formula; symmetry; system; theory; remark; result
MoSi2; I4/mmm, #139; C11b lattice, tensile axis [100], 8 GPa isotropic pressure maintained, all other σ_ij relaxed, σ and ε taken from the pressurized state; r2SCAN meta-GGA; -; "distance between the Si-Si neighbours that the load stretches most (at 0% tensile strain) 2.593 Å; distance between the Si-Si neighbours that the load stretches most (at 1% tensile strain) 2.600 Å; distance between the Si-Si neighbours that the load stretches most (at 2.5% tensile strain) 2.611 Å; distance between the Si-Si neighbours that the load stretches most (at 5% tensile strain) 2.629 Å; distance between the Si-Si neighbours that the load stretches most (at 7.5% tensile strain) 2.648 Å; distance between the Si-Si neighbours that the load stretches most (at 10% tensile strain) 2.669 Å"
CoSi2; Fm-3m, #225; CaF2 prototype, tensile axis ∥ [100], all other σ_ij = 0; r2SCAN meta-GGA; "run without spin, though a magnetic state lies lower at the highest stress; past the first instability in r2SCAN"; "distance between the Si-Si neighbours that the load stretches most (at 45% tensile strain) 3.852 Å; distance between the Si-Si neighbours that the load stretches most (at 47.5% tensile strain) 3.918 Å; distance between the Si-Si neighbours that the load stretches most (at 50% tensile strain) 3.985 Å; distance between the Si-Si neighbours that the load stretches most (at 52.5% tensile strain) 4.051 Å; distance between the Si-Si neighbours that the load stretches most (at 55% tensile strain) 4.117 Å; distance between the Si-Si neighbours that the load stretches most (at 57.5% tensile strain) 4.184 Å"